Calculated properties

Formula	Space group	System	Functional	Remark	Result
BiCu$_2$Te$_4$Y	P2/m, No. 10	-	mBJ	-	calculated VBM–CBM gap 1.4 eV
InPt$_2$U	I4/mmm, No. 139	(001) in-plane biaxial strain of +1%	LDA (VWN)	-	net spin moment 0.0 μB per atom
Al$_3$CoMn$_2$	P4/mmm, No. 123	+3% equibiaxial strain in (001), other strain components zero	PBEsol	-	net spin moment 0.8 μB per atom
GaLi$_2$Se$_4$Tl	I$\bar{4}$2m, No. 121	+1.5% shear, axes [001] and [110]	r²SCAN	-	orientationally averaged effective hole mass (harmonic average) 0.403 m_0; strain energy 0.186 meV per atom; σ$_{shear}$ 0.273 GPa
CoNbTa$_2$Zr$_2$	C2/m, No. 12	-	HSE06	-	D(E) averaged from about 0.2 eV below to about 0.2 eV above E$_F$ 0.353 states/eV per atom
NiSiP2	P-4m2	P-4m2 order	PBEsol	-	D(E) averaged from about 0.4 eV below to about 0.4 eV above E$_F$ 0.397 states/eV per atom
GaMn$_2$Pd$_8$	C2/m, No. 12	-	r²SCAN	not the ground state	calculated VBM–CBM gap 0.0 eV
Cr$_2$Pd$_3$Pt$_5$	Pm, No. 6	in the ferromagnetic phase	vdW-DF2	-	D(E) averaged from about 0.2 eV below to about 0.2 eV above E$_F$ 1.323 states/eV per atom; spin polarization P close to the Fermi level 46.81 %; largest single-site spin moment (m$_{max}$) 2.939 μ_B
NiCu2Al4	Cmmm	-	HSEsol	-	lowest zone-center optical phonon frequency (negative if imaginary) 104.5 cm-1
Co$_2$CrCuN	P4/mmm, No. 123	-	SevenNet-l3i5 (machine-learned potential)	-	elastic tensor component C$_{44}$ 49.53 GPa; isotropic Poisson ratio (VRH) 0.349; longitudinal wave speed c$_L$ in a polycrystal 6.513 km/s; polycrystalline transverse sound velocity 3.136 km/s; elastic Debye temperature θ$_D$ 480.0 K
Bi$_2$BrClO$_2$	-	nanosheet, biaxial strain ε$_∥$ = -1%	SevenNet-l3i5+D3(BJ) (machine-learned potential)	-	lowest zone-center optical phonon frequency (negative if imaginary) 68.80 cm-1
CHf$_2$N$_3$V$_2$	Cmmm, No. 65	-	r²SCAN	-	mean atomic volume 10 A^3/atom